{"compound": "OsAl", "space_group": "Pm-3m", "system": "free-standing (110) nanofilm (thickness 2.97 nm), 14 atomic layers, 300 K, current along [1-10]", "method": "RPBE on rescaled r2SCAN geometries", "remark": "not checked against measurements", "ballistic Landauer conductance per unit width at μ − E_F = -0.2 eV [G₀/nm]": 38.3, "ballistic Landauer conductance per unit width at μ − E_F = -0.1 eV [G₀/nm]": 37.7, "ballistic Landauer conductance per unit width at μ − E_F = +0.1 eV [G₀/nm]": 35.2, "ballistic Landauer conductance per unit width at μ − E_F = +0.2 eV [G₀/nm]": 32.2}
{"compound": "Re", "space_group": "P63/mmc", "system": "free-standing (10-11) nanofilm (thickness 0.42 nm), 4 atomic layers, both faces Re-terminated and cut 0.35 Å above the next layer, 300 K, current along [11-2-3]", "method": "r²SCAN", "remark": "not checked against measurements", "ballistic Landauer conductance per unit width at μ − E_F = -0.2 eV [G₀/nm]": 7.14, "ballistic Landauer conductance per unit width at μ − E_F = -0.1 eV [G₀/nm]": 6.75, "ballistic Landauer conductance per unit width at μ − E_F = +0.1 eV [G₀/nm]": 4.31, "ballistic Landauer conductance per unit width at μ − E_F = +0.2 eV [G₀/nm]": 5.99}
{"compound": "NbP", "space_group": "I41md", "system": "free-standing (112) nanofilm (thickness 0.66 nm), 6 atomic layers, unlike faces with the top one Nb-terminated, with 3.4 N atoms/nm² adsorbed in an ordered layer on the top face, 300 K, current along [1-10]", "method": "r²SCAN", "remark": "not checked against measurements; magnetic here, unlike the bulk, perhaps spuriously; functionals differ widely on its moments", "ballistic Landauer conductance per unit width at μ − E_F = -0.2 eV [G₀/nm]": 1.34, "ballistic Landauer conductance per unit width at μ − E_F = -0.1 eV [G₀/nm]": 1.67, "ballistic Landauer conductance per unit width at μ − E_F = +0.1 eV [G₀/nm]": 2.58, "ballistic Landauer conductance per unit width at μ − E_F = +0.2 eV [G₀/nm]": 3.12}
{"compound": "Mo3Si", "space_group": "Pm-3n", "system": "free-standing (100) nanofilm (thickness 0.92 nm), 7 atomic layers, both faces Mo/Si-terminated, 300 K, current along the less conductive in-plane <100> axis", "method": "r²SCAN", "remark": "not checked against measurements", "ballistic Landauer conductance per unit width at μ − E_F = -0.2 eV [G₀/nm]": 7.53, "ballistic Landauer conductance per unit width at μ − E_F = -0.1 eV [G₀/nm]": 8.19, "ballistic Landauer conductance per unit width at μ − E_F = +0.1 eV [G₀/nm]": 8.73, "ballistic Landauer conductance per unit width at μ − E_F = +0.2 eV [G₀/nm]": 8.34}
{"compound": "Ta2Si", "space_group": "I4/mcm", "system": "free-standing (101) nanofilm (thickness 1.76 nm), 27 atomic layers, both faces Ta-terminated and cut 0.34 Å above the next Si layer, 300 K, current along [010]", "method": "RPBE on rescaled r2SCAN geometries", "remark": "not checked against measurements", "ballistic Landauer conductance per unit width at μ − E_F = -0.2 eV [G₀/nm]": 4.91, "ballistic Landauer conductance per unit width at μ − E_F = -0.1 eV [G₀/nm]": 4.67, "ballistic Landauer conductance per unit width at μ − E_F = +0.1 eV [G₀/nm]": 4.29, "ballistic Landauer conductance per unit width at μ − E_F = +0.2 eV [G₀/nm]": 4.84}
{"compound": "TaSi2", "space_group": "P6222", "system": "free-standing (0001) nanofilm (thickness 1.09 nm), 5 atomic layers, 300 K, current along [10-10]", "method": "RPBE on rescaled r2SCAN geometries", "remark": "not checked against measurements", "ballistic Landauer conductance per width [G₀/nm]": 8.49, "ballistic conductance per unit area [×10¹⁵ S/m²]": 0.596, "ballistic conductance per unit area normalised by its bulk value": 1.69, "ratio of electrical conductivity to that of the bulk for a common constant relaxation time": 1.28}
{"compound": "Pt", "space_group": "Fm-3m", "system": "free-standing (111) nanofilm (thickness 0.23 nm), 1 atomic layer, 300 K, current along [1-21]", "method": "PBEsol + non-self-consistent spin-orbit coupling", "remark": "not checked against measurements", "ballistic Landauer conductance per unit width at μ − E_F = -0.1 eV [G₀/nm]": 4.57}
{"compound": "Ru2Al3", "space_group": "I4/mmm", "system": "free-standing 2.14 nm thick (001) film, 15 atomic layers, both faces Al-terminated and cut 1.26 Å above the next Ru layer, 300 K, current along [010]", "method": "PBEsol + non-self-consistent spin-orbit coupling on rescaled r2SCAN geometries", "remark": "not checked against measurements", "ballistic Landauer conductance per width [G₀/nm]": 13.4, "ballistic conductance per unit area [×10¹⁵ S/m²]": 0.487, "ballistic conductance per unit area normalised by its bulk value": 0.992, "ratio of electrical conductivity to that of the bulk for a common constant relaxation time": 1.06}
{"compound": "PtAl", "space_group": "P213", "system": "free-standing (100) nanofilm (thickness 1.22 nm), 10 atomic layers, both faces Al/Pt-terminated and cut 0.92 Å above the next Al/Pt layer, with 4.2 F atoms/nm² adsorbed in an ordered layer on the top face, 300 K, current along the less conductive in-plane <100> axis", "method": "PBEsol on rescaled r2SCAN geometries", "remark": "not checked against measurements", "ballistic Landauer conductance per unit width at μ − E_F = -0.2 eV [G₀/nm]": 5.47, "ballistic Landauer conductance per unit width at μ − E_F = -0.1 eV [G₀/nm]": 3.64, "ballistic Landauer conductance per unit width at μ − E_F = +0.1 eV [G₀/nm]": 4.61, "ballistic Landauer conductance per unit width at μ − E_F = +0.2 eV [G₀/nm]": 4.89}
{"compound": "NbAs", "space_group": "I41md", "system": "free-standing 1.13 nm thick (112) film, 10 atomic layers, unlike faces with the top one Nb-terminated, with 3.2 F atoms/nm² adsorbed in an ordered layer on the top face, 300 K, current along [1-10]", "method": "PBEsol + non-self-consistent spin-orbit coupling on rescaled r2SCAN geometries", "remark": "not checked against measurements; functionals differ widely on its moments", "ballistic Landauer conductance per unit width at μ − E_F = -0.2 eV [G₀/nm]": 2.09, "ballistic Landauer conductance per unit width at μ − E_F = -0.1 eV [G₀/nm]": 2.71, "ballistic Landauer conductance per unit width at μ − E_F = +0.1 eV [G₀/nm]": 3.44, "ballistic Landauer conductance per unit width at μ − E_F = +0.2 eV [G₀/nm]": 3.34}
{"compound": "TaN", "space_group": "P-6m2", "system": "free-standing 0.72 nm thick (0001) film, 5 atomic layers, both faces Ta-terminated, with 6.7 H atoms/nm² adsorbed in an ordered layer on the top face, 300 K, current along [1-100]", "method": "PBEsol + non-self-consistent spin-orbit coupling on rescaled r2SCAN geometries", "remark": "not checked against measurements; functionals differ widely on its moments", "ballistic Landauer conductance per unit width at μ − E_F = -0.2 eV [G₀/nm]": 5.78, "ballistic Landauer conductance per unit width at μ − E_F = -0.1 eV [G₀/nm]": 5.02, "ballistic Landauer conductance per unit width at μ − E_F = +0.1 eV [G₀/nm]": 4.09, "ballistic Landauer conductance per unit width at μ − E_F = +0.2 eV [G₀/nm]": 3.62}
{"compound": "TiSi2", "space_group": "Fddd", "system": "free-standing (111) nanofilm (thickness 1.24 nm), with a the shortest axis and c the longest, 20 atomic layers, both faces Si-terminated and cut 0.28 Å above the next Si layer, with 4.4 Cl atoms/nm² adsorbed in an ordered layer on the top face, 300 K, current along [1-10]", "method": "RPBE on rescaled r2SCAN geometries", "remark": "not checked against measurements", "ballistic Landauer conductance per unit width at μ − E_F = -0.2 eV [G₀/nm]": 7.07, "ballistic Landauer conductance per unit width at μ − E_F = -0.1 eV [G₀/nm]": 7.03, "ballistic Landauer conductance per unit width at μ − E_F = +0.1 eV [G₀/nm]": 6.23, "ballistic Landauer conductance per unit width at μ − E_F = +0.2 eV [G₀/nm]": 5.74}
{"compound": "Ti", "space_group": "P63/mmc", "system": "free-standing 0.67 nm thick (10-11) film, 6 atomic layers, both faces Ti-terminated and cut 0.37 Å above the next layer, 300 K, current along [11-2-3]", "method": "r²SCAN", "remark": "not checked against measurements; magnetic here, unlike the bulk, perhaps spuriously; functionals differ widely on its moments; very sensitive to the Fermi level", "ballistic Landauer conductance per unit width at μ − E_F = -0.2 eV [G₀/nm]": 3.72, "ballistic Landauer conductance per unit width at μ − E_F = -0.1 eV [G₀/nm]": 3.34, "ballistic Landauer conductance per unit width at μ − E_F = +0.1 eV [G₀/nm]": 1.40, "ballistic Landauer conductance per unit width at μ − E_F = +0.2 eV [G₀/nm]": 1.10}
{"compound": "TaC", "space_group": "Fm-3m", "system": "free-standing (110) nanofilm (thickness 1.11 nm), 7 atomic layers, 300 K, current along [1-10]", "method": "PBEsol + non-self-consistent spin-orbit coupling on rescaled r2SCAN geometries", "remark": "not checked against measurements", "ballistic Landauer conductance per width [G₀/nm]": 7.82, "ballistic conductance per unit area [×10¹⁵ S/m²]": 0.551, "ballistic conductance per unit area normalised by its bulk value": 0.510, "ratio of electrical conductivity to that of the bulk for a common constant relaxation time": 0.238}
{"compound": "MoP", "space_group": "P-6m2", "system": "free-standing (11-20) nanofilm (thickness 1.13 nm), 7 atomic layers, with 5.6 O atoms/nm² adsorbed in an ordered layer on the top face, 300 K, current along [1-100]", "method": "RPBE on rescaled r2SCAN geometries", "remark": "not checked against measurements; functionals differ widely on its moments", "ballistic Landauer conductance per unit width at μ − E_F = -0.2 eV [G₀/nm]": 4.53, "ballistic Landauer conductance per unit width at μ − E_F = -0.1 eV [G₀/nm]": 4.12, "ballistic Landauer conductance per unit width at μ − E_F = +0.1 eV [G₀/nm]": 3.62, "ballistic Landauer conductance per unit width at μ − E_F = +0.2 eV [G₀/nm]": 3.54}
{"compound": "WC", "space_group": "P-6m2", "system": "free-standing (0001) nanofilm (thickness 0.71 nm), 5 atomic layers, both faces W-terminated, with 6.8 F atoms/nm² adsorbed in an ordered layer on the top face, 300 K, current along [1-100]", "method": "r²SCAN", "remark": "not checked against measurements", "ballistic Landauer conductance per width [G₀/nm]": 5.13, "ballistic conductance per unit area [×10¹⁵ S/m²]": 0.560, "ballistic conductance per unit area normalised by its bulk value": 2.12, "ratio of electrical conductivity to that of the bulk for a common constant relaxation time": 1.47, "G_bal/G_bal,clean along the same crystal direction": 1.09}
{"compound": "ScAl", "space_group": "Pm-3m", "system": "free-standing (100) nanofilm (thickness 1.18 nm), 7 atomic layers, both faces Al-terminated, 300 K, current along [010]", "method": "PBEsol on rescaled r2SCAN geometries", "remark": "not checked against measurements", "ballistic Landauer conductance per unit width at μ − E_F = -0.2 eV [G₀/nm]": 6.59, "ballistic Landauer conductance per unit width at μ − E_F = -0.1 eV [G₀/nm]": 5.86, "ballistic Landauer conductance per unit width at μ − E_F = +0.1 eV [G₀/nm]": 5.43, "ballistic Landauer conductance per unit width at μ − E_F = +0.2 eV [G₀/nm]": 5.12}
{"compound": "Cu3Al", "space_group": "Pmmn", "system": "free-standing (001) nanofilm (thickness 0.89 nm), with the a axis shorter than b, 8 atomic layers, both faces Al/Cu-terminated and cut 0.77 Å above the next Cu layer, 300 K, current along [010]", "method": "r²SCAN", "remark": "not checked against measurements", "ballistic Landauer conductance per unit width at μ − E_F = -0.2 eV [G₀/nm]": 10.2, "ballistic Landauer conductance per unit width at μ − E_F = -0.1 eV [G₀/nm]": 9.69, "ballistic Landauer conductance per unit width at μ − E_F = +0.1 eV [G₀/nm]": 9.91, "ballistic Landauer conductance per unit width at μ − E_F = +0.2 eV [G₀/nm]": 10.6}
{"compound": "Pt2Si", "space_group": "I4/mmm", "system": "free-standing 1.89 nm thick (001) film, 13 atomic layers, both faces Si-terminated, 300 K, current along [110]", "method": "PBEsol on rescaled r2SCAN geometries", "remark": "not checked against measurements", "ballistic Landauer conductance per width [G₀/nm]": 11.1, "ballistic conductance per unit area [×10¹⁵ S/m²]": 0.458, "ballistic conductance per unit area normalised by its bulk value": 0.847, "ratio of electrical conductivity to that of the bulk for a common constant relaxation time": 0.544}
{"compound": "Co", "space_group": "P63/mmc", "system": "free-standing 0.79 nm thick (0001) film, 4 atomic layers, with 9.6 Cl atoms/nm² adsorbed in an ordered layer on the top face, 300 K, current along [11-20]", "method": "r2SCAN on rescaled PBEsol geometries", "remark": "not checked against measurements; a lower magnetic state may have been missed; the adsorbed atoms are so close that they probably repel and overlap", "ballistic Landauer conductance per unit width at μ − E_F = -0.2 eV [G₀/nm]": 8.71, "ballistic Landauer conductance per unit width at μ − E_F = -0.1 eV [G₀/nm]": 8.73, "ballistic Landauer conductance per unit width at μ − E_F = +0.1 eV [G₀/nm]": 8.10, "ballistic Landauer conductance per unit width at μ − E_F = +0.2 eV [G₀/nm]": 9.20}
{"compound": "AuAl2", "space_group": "Fm-3m", "system": "free-standing (111) nanofilm (thickness 1.73 nm), 15 atomic layers, both faces Al-terminated and cut 0.87 Å above the next Au layer, 300 K, current along [1-21]", "method": "PBEsol + non-self-consistent spin-orbit coupling on rescaled r2SCAN geometries", "remark": "not checked against measurements", "ballistic Landauer conductance per unit width at μ − E_F = -0.2 eV [G₀/nm]": 12.7, "ballistic Landauer conductance per unit width at μ − E_F = -0.1 eV [G₀/nm]": 13.1, "ballistic Landauer conductance per unit width at μ − E_F = +0.1 eV [G₀/nm]": 11.8, "ballistic Landauer conductance per unit width at μ − E_F = +0.2 eV [G₀/nm]": 11.7}
{"compound": "Au", "space_group": "Fm-3m", "system": "free-standing (111) nanofilm (thickness 0.71 nm), 3 atomic layers, with 6.8 O atoms/nm² adsorbed in an ordered layer on the top face, 300 K, current along [10-1]", "method": "PBEsol + non-self-consistent spin-orbit coupling on rescaled r2SCAN geometries", "remark": "not checked against measurements; partly reconstructed from the ideal cut", "ballistic Landauer conductance per width [G₀/nm]": 4.50, "ballistic conductance per unit area [×10¹⁵ S/m²]": 0.493, "ballistic conductance per unit area normalised by its bulk value": 0.538, "ratio of electrical conductivity to that of the bulk for a common constant relaxation time": 0.381, "G_bal/G_bal,clean along the same crystal direction": 0.492}
{"compound": "Os2Al3", "space_group": "I4/mmm", "system": "free-standing 1.32 nm thick (110) film, 6 atomic layers, 300 K, current along [1-10]", "method": "RPBE on rescaled r2SCAN geometries", "remark": "not checked against measurements", "ballistic Landauer conductance per width [G₀/nm]": 9.45, "ballistic conductance per unit area [×10¹⁵ S/m²]": 0.549, "ballistic conductance per unit area normalised by its bulk value": 0.985, "ratio of electrical conductivity to that of the bulk for a common constant relaxation time": 0.568}
{"compound": "ZrN", "space_group": "Fm-3m", "system": "free-standing (100) nanofilm (thickness 2.29 nm), 10 atomic layers, 300 K, current along [001]", "method": "PBEsol + non-self-consistent spin-orbit coupling on rescaled r2SCAN geometries", "remark": "not checked against measurements", "ballistic Landauer conductance per unit width at μ − E_F = -0.2 eV [G₀/nm]": 26.7, "ballistic Landauer conductance per unit width at μ − E_F = -0.1 eV [G₀/nm]": 27.4, "ballistic Landauer conductance per unit width at μ − E_F = +0.1 eV [G₀/nm]": 29.1, "ballistic Landauer conductance per unit width at μ − E_F = +0.2 eV [G₀/nm]": 29.4}